[r2SCAN] BaSr₂Zn₃O₆ (#5), P = 4.5 GPa: volume = 15.0 Å³/atom
[PBEsol] CoBi₂O₆ (#162), uniaxial strain ε = +1.6% along [0001]: volume = 12.4 Å³/atom
[MACE-MPA-0 (machine-learned potential)] MgFeO₂ (#141) (remark: doubtful: it relaxed to a cell whose proportions differ from the given one's by over 8%): volume = 10.5 Å³/atom
[MACE-MPA-0 (machine-learned potential)] MnAu₂Ga (#225), uniaxial strain ε = +2.4% along [110]: volume = 16.8 Å³/atom
[SevenNet-l3i5 (machine-learned potential)] Ta₃W₂Cu (#123): volume = 16.4 Å³/atom
[SCAN+rVV10] SeTe₂ (#1): volume = 30.7 Å³/atom
[SCAN+rVV10] ZrTi₂Ni₃Si₃ (#156): volume = 14.7 Å³/atom
[LDA] Ti₆Nb₄CoPd (#139): volume = 15.4 Å³/atom
[r2SCAN+D3(BJ)-ATM] Sc₃BiSe₄Cl₄ (#8): volume = 26.6 Å³/atom
[PET-OMat-S (machine-learned potential)] Sr₂CaPbTe₄ (#10): volume = 36.2 Å³/atom
[HSE06] Ga₄Te₃Se₃ (#1), P = 8 GPa: volume = 24.2 Å³/atom
[PET-OMat-S (machine-learned potential)] GeC (#136): volume = 12.8 Å³/atom